Calculated properties

the reaction CH3C(CH2)CHC(CH2)(CH3)O* → dmpd* + O* on Ru(10-15), dmpd: 2,4-dimethylpentadienyl by RPBE//rev-vdW-DF2 => activation energy from the adsorbed reactant 0.73 eV
the reaction CH2C(O)CHC(CH2)O* → CH2C(O)CHC(CH)O* + H* on Mo(321) by rev-vdW-DF2 (remark: this method missed its lab check) => activation energy from the adsorbed reactant 0.47 eV
CH3CHOH(a) → CH3CHO(a) + H(a) on the Ir(111) facet by rev-vdW-DF2 (remark: this method missed its lab check) => activation energy from the adsorbed reactant 0.68 eV